Calculated properties

With rev-vdW-DF2, we obtain for MoF5 on Si-terminated Mo3Si(110) with 5.2 I atoms per nm² preadsorbed (slab cell with a surface area of 1.35 nm²) a nearest-neighbour distance from adsorbate Mo to surface Mo of 2.50 angstrom, a d_min(Mo–Si), adsorbate Mo to surface Si of 2.88 angstrom, a d_min(F–Mo), adsorbate F to surface Mo of 2.10 angstrom, a d_min(F–Si), adsorbate F to surface Si of 1.72 angstrom and a maximum Mo–F bond distance in the adsorbate of 2.23 angstrom.